Computed values

crystal & space group & case & theory & remark & result \\
\hline
bare Cu(111) & - & C atom (bonded to 2 H and 2 C; one of 2 alike) of intact adsorbed (di-sec-butylamino)silane, coverage 1.14 per nm² & r2SCAN ΔSCF on r2SCAN+rVV10 geometries & not checked against measurements & core-level C 1s binding-energy shift (relative to C bonded to 2 H and 2 C in gaseous SiH3(NsBu2), after adding the adsorbate-free surface's work function) -0.80 eV; initial-state part of the C 1s shift (relative to C bonded to 2 H and 2 C in gaseous SiH3(NsBu2), after adding the adsorbate-free surface's work function) 1.08 eV; final-state (screening) part of the C 1s shift (relative to C bonded to 2 H and 2 C in gaseous SiH3(NsBu2), after adding the adsorbate-free surface's work function) -1.88 eV \\
InGaZnO$_{4}$ (amorphous, bare surface) & - & C atom (bonded to H and 2 C; one of 3 alike) of intact adsorbed pyridine, adsorption density 0.86 nm⁻² & r2SCAN ΔSCF on r2SCAN+rVV10 geometries & not checked against measurements; one small patch, and a learned potential made the glass & ΔBE(C 1s) relative to C bonded to H and 2 C in gas-phase pyridine, 3-atom average 0.65 eV; initial-state part of the C 1s shift (relative to C bonded to H and 2 C in gaseous pyridine, a mean over 3 such atoms) 1.68 eV; final-state (screening) part of the C 1s shift (relative to C bonded to H and 2 C in gaseous pyridine, a mean over 3 such atoms) -1.03 eV \\
bare RuAl(110) surface & - & C atom (bonded to H, 2 C and Ru; one of 4 alike) of intact adsorbed tricarbonyl(1,3-cyclohexadiene)ruthenium, adsorption density 1.00 nm⁻² & r2SCAN ΔSCF on r2SCAN+rVV10 geometries & not checked against measurements & core-level C 1s binding-energy shift (relative to C bonded to H, 2 C and Ru in gaseous Ru(chd)(CO)3, a mean over 4 such atoms, after adding the adsorbate-free surface's work function) -1.98 eV; initial-state part of the C 1s shift (relative to C bonded to H, 2 C and Ru in gaseous Ru(chd)(CO)3, a mean over 4 such atoms, after adding the adsorbate-free surface's work function) 0.34 eV; final-state (screening) part of the C 1s shift (relative to C bonded to H, 2 C and Ru in gaseous Ru(chd)(CO)3, a mean over 4 such atoms, after adding the adsorbate-free surface's work function) -2.32 eV \\
amorphous Al$_{2}$O$_{3}$ surface with F at an areal density of 7.2 atoms/nm² & - & C atom (in CF; bonded to F, and to O and Al of the surface) of reacted CF2 (split into CF (on Al and O) and F (on Al)), adsorption density 0.90 nm⁻² & PBEsol ΔSCF on r2SCAN+rVV10 geometries & not checked against measurements; one small patch, and a learned potential made the glass; the surface is metastable, as it has a lower form; other products may be lower; less sure, as electrons probably drifted into a level that the hole pulls down & ΔBE(C 1s) vs. gas-phase CF$_{2}$ (reference C bonded to 2 F) -2.53 eV \\
bare (10$\bar{1}$0) β-Si$_{3}$N$_{4}$ & - & C atom (in C2H5; bonded to 2 H and C, and to Si of the surface) of reacted ZnEt2 (split into C2H5Zn (on N) and C2H5 (on Si)), adsorption density 0.76 nm⁻² & HSE06 ΔSCF on r2SCAN+rVV10 geometries & not checked against measurements; other products may be lower & core-level C 1s binding-energy shift relative to C bonded to 2 H, C and Zn in gaseous ZnEt2 0.46 eV \\
bare InP(110) surface & - & C atom (bonded to H, O and 2 C) of intact adsorbed iPrOH, adsorption density 0.68 nm⁻² & PBEsol ΔSCF on r2SCAN+rVV10 geometries & not checked against measurements & carbon 1s core-level binding-energy shift relative to carbon bonded to H, O and 2 carbon in gaseous 2-propanol -0.51 eV \\
4H-SiC(11$\bar{2}$0)/SiO$_{2}$ interface structure & - & C atom (bonded to 3 Si at 1.77 to 1.78 Å; 2.1 Å from the defect's centre; 5.1 Å into the 4H-SiC from the interface) at a Si vacancy (charge -3; spin moment 1 μB; 6.8 Å into the 4H-SiC from the interface) in a stack & r2SCAN ΔSCF on HSE06 geometries & atoms' shifts narrowly missed their lab check; one small model of the interface; the mean of any spin-split line & C 1s chemical shift relative to the same atom in the absence of the defect -3.08 eV \\
cubic C & Fd$\bar{3}$m, cubic & substitutional sodium, charge -3, atom: C with 3 C at 1.46 Å and 1 Na at 1.89 Å, 1.9 Å from the defect & HSE06 ΔSCF on r2SCAN geometries & such values missed their lab check; one k-point can split like atoms by about 0.3 eV & C 1s core-level shift relative to the perfect crystal -6.24 eV \\
hydroxylated wurtzite ZnO(10-10), with 3.0 terminal OH, 3.0 bridging OH and 3.0 H2O per nm² & - & C atom (in C9H24HfN3; bonded to 3 H and N; 1.7 Å above the adsorbate-free surface's top heavy atom; one of 2 alike) of the adsorbed product of the step O-H* + Hf(NEtMe)4 → O-Hf(NEtMe)3* + HNEtMe, coverage 0.75 per nm² & PBEsol ΔSCF on r2SCAN+rVV10 geometries & not checked against measurements; the product may have lower forms & core-level C 1s binding-energy shift relative to C bonded to 3 H and N in gaseous Hf(NEtMe)4, a mean over 4 such atoms -1.28 eV \\
bare 4H-SiC(11$\bar{2}$0) & - & C atom (bonded to H, N and C, and to C of the surface; one of 2 alike) of intact adsorbed pyridine, adsorption density 0.93 nm⁻² & r2SCAN ΔSCF on r2SCAN+rVV10 geometries & not checked against measurements & C 1s core-level shift relative to C bound to H, N and C in pyridine vapour -0.35 eV; initial-state part of the C 1s shift (relative to C bonded to H, N and C in gaseous pyridine) 1.50 eV; final-state (screening) part of the C 1s shift (relative to C bonded to H, N and C in gaseous pyridine) -1.85 eV \\
bare Cu$_{2}$O(111) surface & - & C atom (in C2H5; bonded to 3 H and C) of reacted GaEt3 (split into C4H10Ga (on O) and C2H5CuO (with CuO from the slab, with no bond to the surface)), adsorption density 0.81 nm⁻² & PBEsol ΔSCF on r2SCAN+rVV10 geometries & not checked against measurements; another termination may be more stable; the surface is metastable, as it has a lower form; includes a rearrangement of the slab; other products may be lower & C 1s core-level shift (CLS) referenced to the C atom with 3 H and one C as neighbors in an isolated GaEt3 molecule -0.78 eV \\
bare Pd(111) & - & C atom (bonded to 3 H and N; one of 4 alike) of intact adsorbed SiMe2(NMe2)2, coverage 0.95 per nm² & PBEsol ΔSCF on r2SCAN+rVV10 geometries & not checked against measurements & C 1s CLS (reference: C bonded to 3 H and N in gaseous BDMADMS, adsorbate-free surface WF added) -0.30 eV \\
bare Co(0001) surface & - & C atom (bonded to H and 2 C, and to 2 Co of the surface) of intact adsorbed CoCp2, adsorption density 1.19 nm⁻² & r2SCAN ΔSCF on r2SCAN+rVV10 geometries & not checked against measurements; partly dissociated, with a bond stretched by over 18%; at best metastable, as a reacted form is lower & work-function-corrected C 1s binding energy shift vs. C with 4 bonded H neighbours in CH$_{4}$ vapour (Φ of the adsorbate-free surface added) -1.26 eV; C 1s binding-energy shift excluding final-state relaxation, with the pre-adsorption surface work function added (reference: C bonded to 4 H in gas-phase CH$_{4}$) 2.86 eV; final-state (FS) term of the C 1s CLS (ref. C bound to 4 H in CH$_{4}$ gas, adsorbate-free surface WF added) -4.12 eV \\
($\bar{1}$11)-oriented monoclinic HfO$_{2}$ after surface hydroxylation (2.3 × 10¹⁴ terminal and 2.3 × 10¹⁴ bridging OH groups/cm²) & - & C atom (in C2H6GaO; bonded to 2 H, C and Ga) of the adsorbed product of the step O-GaEt2* + H2O → O-GaEt(OH)* + C2H6 (earlier: GaEt3 binds at O-H and loses Et as C2H6), adsorption density 0.76 nm⁻² & HSE06 ΔSCF on r2SCAN+rVV10 geometries & not checked against measurements; the product may have lower forms & CLS of C 1s relative to C bonded to 2 H, C and Ga in triethylgallium vapour 0.14 eV \\
hydroxyl-covered anatase TiO$_{2}$(001) with a terminal OH density of 4.7 × 10¹⁴ cm⁻² & - & C atom (in C8H19O3Ti; bonded to 3 H and C; one of 6 alike) of the adsorbed product of the step O-Ti(OtBu)3* + H2O → O-Ti(OH)(OtBu)2* + tBuOH (earlier: Ti(OtBu)4 binds at O-H and loses OtBu as tBuOH), adsorption density 0.78 nm⁻² & r2SCAN ΔSCF on r2SCAN+rVV10 geometries & not checked against measurements; the real surface's full reconstruction is left out; the product may have lower forms & core-level C 1s binding-energy shift (relative to C bonded to 3 H and C in gaseous Ti(OtBu)4) 0.08 eV; initial-state part of the C 1s shift (relative to C bonded to 3 H and C in gaseous Ti(OtBu)4) 0.86 eV; final-state (screening) part of the C 1s shift (relative to C bonded to 3 H and C in gaseous Ti(OtBu)4) -0.78 eV \\
(101) surface of α-cristobalite SiO$_{2}$ with a single-silanol density of 4.9 nm⁻² & - & C atom (in C9H21O3Ti; bonded to H, O and 2 C; one of 3 alike) of the adsorbed product of the step O-SiMe3* + Ti(OiPr)4 → O-Ti(OiPr)3* + SiMe3(OiPr) (earlier: SiMe3(NMe2) binds at O-H and loses NMe2 as HNMe2), adsorption density 0.61 nm⁻² & PBEsol ΔSCF on r2SCAN+rVV10 geometries & not checked against measurements; the product may have lower forms & core-level C 1s binding-energy shift (relative to C bonded to H, O and 2 C in gaseous Ti(OiPr)4) 0.36 eV \\
bare GaAs(110) surface & - & C atom (bonded to 3 H and Al, and to Ga of the surface) of intact adsorbed AlMe3, adsorption density 0.74 nm⁻² & PBEsol ΔSCF on r2SCAN+rVV10 geometries & not checked against measurements & C 1s XPS chemical shift vs. gas-phase Al(CH3)3 (its C bonded to 3 H and Al) -0.58 eV \\
bare Mo(110) & - & C atom (in C4H11NSi; bonded to 3 H and C) of reacted SiH3(NEt2) (split into C4H11NSi (on Mo) and 2 × H (on Mo)), coverage 0.89 per nm² & r2SCAN ΔSCF on r2SCAN+rVV10 geometries & not checked against measurements; other products may be lower; the hole is probably overscreened in this small cell; a charge-transfer final state, so the main line may lie higher & core-level C 1s binding-energy shift (relative to C bonded to 3 H and C in gaseous SiH3(NEt2), after adding the adsorbate-free surface's work function) -0.24 eV; final-state (screening) part of the C 1s shift (relative to C bonded to 3 H and C in gaseous SiH3(NEt2), after adding the adsorbate-free surface's work function) -1.50 eV \\
hydroxylated cubic bixbyite Y$_{2}$O$_{3}$(111) (3.1 bridging OH/nm²) & - & C atom (in CHO2; bonded to H and 2 O) of reacted HCOOH (split into CHO2 (on Y) and H (on O)), adsorption density 0.52 nm⁻² & r2SCAN ΔSCF on r2SCAN+rVV10 geometries & not checked against measurements; other products may be lower; less sure, as electrons probably drifted into a level that the hole pulls down & E$_{B}$(C 1s) − E$_{B}$(C 1s of gaseous HCOOH, site bonded to H and 2 O) -3.09 eV; final-state (screening) contribution to the C 1s binding-energy shift relative to C bonded to H and 2 O in gaseous HCOOH -2.18 eV \\
bare AlN(10$\bar{1}$0) surface & - & C atom (bonded to H and 2 C; C-C 1.39 to 1.40 Å) of adsorbed HfCp(NMe2)3 (with a ligand detached from its metal), adsorption density 0.59 nm⁻² & PBEsol ΔSCF on r2SCAN+rVV10 geometries & not checked against measurements; partly dissociated, with a bond stretched by over 18%; at best metastable, as a reacted form is lower & shift in carbon 1s binding energy from that of carbon bonded to H, 2 C and Hf in gaseous cyclopentadienyltris(dimethylamido)hafnium -0.72 eV \\
Ru(0001), with a quarter layer of O in hcp hollows (2×2) & - & C atom (bonded to 3 H and O) of intact adsorbed Hf(MeCp)2Me(OMe), coverage 0.57 per nm² & RPBE ΔSCF on r2SCAN+rVV10 geometries & not checked against measurements; at best metastable, as a reacted form is lower & core-level C 1s binding-energy shift (relative to C bonded to 3 H and O in gaseous Hf(MeCp)2Me(OMe), after adding the adsorbate-free surface's work function) -1.08 eV \\
bare Ta(110) & - & C atom (bonded to H and 2 C, and to Ta of the surface; one of 2 alike) of intact adsorbed HfCp(NMe2)3, coverage 0.81 per nm² & PBEsol ΔSCF on r2SCAN+rVV10 geometries & not checked against measurements; partly dissociated, with a bond stretched by over 18% & core-level C 1s binding-energy shift (relative to C bonded to H, 2 C and Hf in gaseous HfCp(NMe2)3, after adding the adsorbate-free surface's work function) -0.35 eV \\
Ir(111)-(2×2) with 0.25 ML of O in fcc sites & - & C atom (in C7H9; bonded to H and 2 C, and to Ir of the surface; one of 2 alike) of the adsorbed product of the step Ru(EtCp)2 → Ru(EtCp)* + EtCp*, adsorption density 0.98 nm⁻² & r2SCAN ΔSCF on r2SCAN+rVV10 geometries & not checked against measurements; the product may have lower forms & core-level C 1s binding-energy shift (relative to C bonded to H, 2 C and Ru in gaseous Ru(EtCp)2, the lower in binding energy of 2 such, after adding the adsorbate-free surface's work function) -0.40 eV; initial-state part of the C 1s shift (relative to C bonded to H, 2 C and Ru in gaseous Ru(EtCp)2, the lower in binding energy of 2 such, after adding the adsorbate-free surface's work function) 1.83 eV; final-state (screening) part of the C 1s shift (relative to C bonded to H, 2 C and Ru in gaseous Ru(EtCp)2, the lower in binding energy of 2 such, after adding the adsorbate-free surface's work function) -2.23 eV \\
non-crystalline Ta$_{2}$O$_{5}$ carrying 4.7 OH per nm² of surface & - & C atom (in C12H29N3Ta; bonded to N and 3 C) of the adsorbed product of the step O-H* + Ta(NtBu)(NEt2)3 → O-Ta(NtBu)(NEt2)2* + HNEt2, adsorption density 0.79 nm⁻² & HSE06 ΔSCF on r2SCAN+rVV10 geometries & not checked against measurements; one small patch, and a learned potential made the glass; the surface is metastable, as it has a lower form; the product may have lower forms & core-level C 1s binding-energy shift (relative to C bonded to N and 3 C in gaseous Ta(NtBu)(NEt2)3) -0.95 eV \\